Simulation summary

r2SCAN meta-GGA predicts that GdPdPt2 (P4/mmm) has an average volume per atom of 17 Å3/atom.